Formula  Symmetry  Functional  Result
FeCoZn  I4mm  r2SCAN+SOC  magnetic anisotropy constant K -0.44 MJ/m³; E_MAE -0.050 meV per magnetic atom
CsFeBP₃O₁₁  Pnma  r2SCAN+SOC  magnetic anisotropy constant K 0.0057 MJ/m³; E_MAE 0.0083 meV per magnetic atom
V4WMn  P2/m  r2SCAN+SOC  magnetic anisotropy constant K 0.11 MJ/m³; E_MAE 0.012 meV per magnetic atom
CaLaFeO4  C2221  r2SCAN+SOC  magnetic anisotropy constant K 0.10 MJ/m³; E_MAE 0.059 meV per magnetic atom
Co₄AlGe₃  R3  r2SCAN+SOC  magnetic anisotropy constant K -0.093 MJ/m³; E_MAE -0.014 meV per magnetic atom
Zr₆VGa₂  P6̄2m  r2SCAN+SOC  magnetic anisotropy constant K -0.013 MJ/m³; E_MAE -0.016 meV per magnetic atom; spin magnetization 0.05 T
Co2Ni9Pd  P4/mmm  r2SCAN+SOC  magnetic anisotropy constant K -1.23 MJ/m³; E_MAE -0.092 meV per magnetic atom
Sc₆Fe₂Bi  Immm  r2SCAN+SOC  magnetic anisotropy constant K 0.025 MJ/m³; E_MAE 0.015 meV per magnetic atom